First-principles data

* CaP2N4 (P21): r²SCAN density ρ 3.27 g/cm^3, signed distance to the hull of all other phases (positive above) -164 meV per atom, cohesive energy per atom 5.04 eV atom⁻¹
* tetragonal Ba3Hf2O7 (I4/mmm, no. 139): HSE magnetic moment per atom 0.00 μB/atom
* rhombohedral Fe2Be3Ga (R-3m, no. 166): r²SCAN density ρ 5.76 g/cm^3, signed distance to the hull of all other phases (positive above) 77 meV per atom, cohesive energy per atom 4.05 eV atom⁻¹, electronic density of states at the Fermi level N(EF) 0.18 per eV per atom
* tetragonal CaEuBe2O4 (I-4, no. 82): r²SCAN density ρ 5.33 g/cm^3, signed distance to the hull of all other phases (positive above) 213 meV per atom, cohesive energy per atom 5.74 eV atom⁻¹